DFT results

r²SCAN predicts that ZIS (ZnIn2S4) (I-4, No. 82) has an energy liberated on incorporation of O2 of 3.90 eV per molecule and a gravimetric O2 uptake in the first step of 45.4 %.
r²SCAN gives Be3N2 (Ia-3) (species: O2) an energy liberated on incorporation of O2 of 7.85 eV per molecule and a gravimetric O2 uptake in the first step of 87.2 %.
r²SCAN gives TlIn3S5 (P21/m, No. 11) an energy liberated on incorporation of O2 of 3.98 eV per molecule and a gravimetric O2 uptake in the first step of 18.0 %.
HSEsol gives K2ZnSb2Te5 (P21/m) (remark: the crystal is unstable) an energy liberated on incorporation of O2 of 4.32 eV per molecule.
r²SCAN gives CdTeS3 (P21/c) (remark: the crystal is unstable) an energy liberated on incorporation of O2 of 3.94 eV per molecule.
r2SCAN+rVV10 gives MgCd2As2 (P-3m1, No. 164) (remark: the crystal is unstable) an energy liberated on incorporation of O2 of 9.90 eV per molecule.
r2SCAN+rVV10 gives MgSn2Sb2 (Cmc21) (remark: the crystal is unstable) an energy liberated on incorporation of O2 of 11.90 eV per molecule.
r2SCAN+rVV10 gives CuZn2GaTe4 (I-42m, No. 121) (remark: the crystal is unstable) an energy liberated on incorporation of O2 of 5.76 eV per molecule.